First-principles data

Crystal, Case, Method, D(E) averaged from about 0.2 eV below to about 0.2 eV above EF [states/eV per atom], Energy difference ΔE with respect to the unstrained lattice [meV atom⁻¹], Shear component of the stress tensor [GPa]
Ti2ZnN MAX phase, +3.38% [0001]/[11-20] shear strain, r2SCAN, 0.498, 4.151, 2.975